Calculated properties

Q: What does r²SCAN give for YAsO₂S [P3m1, no. 156]?
A: The energy of formation is -2.0 eV per atom.

Task: estimate the TPSS result for Mg3ZnSTe3 [R3m] (remark: doubtful: it includes the strain energy of another functional's geometry).
Answer: energy of formation -0.9 eV per atom